{"compound": "Y2Se", "space_group": "P-3m1", "method": "r2SCAN+rVV10", "formation energy from the elements [eV atom⁻¹]": -1.36}